Calculated properties

Formula & Space group & Functional & Remark & Mixing energy relative to Pt₂S₃Se and Pt₂S₃Te in the Pm structure [meV atom⁻¹] \\
\hline
ordered PtS₁.₅Te₀.₂₅Se₀.₂₅ & Cm & SOGGA & doubtful: it includes the strain energy of another functional's geometry & 1.577 \\